Formula, Symmetry, Case, Method, Remark, "Equilibrium activation energy of diffusion by Zr vacancies, from its most stable site (Zr-rich) [eV]", "Equilibrium activation energy of diffusion by Zr vacancies, from its most stable site (Si-rich) [eV]"
ZrSi2, Cmcm, "Fe dissolved, chemical-potential range limited by precipitation of the pure elements or by vacancies forming spontaneously, without other compounds as competing phases", r2SCAN, this method missed its lab check; may not be converged with the cell's size; this route is in doubt, 9.98, 6.82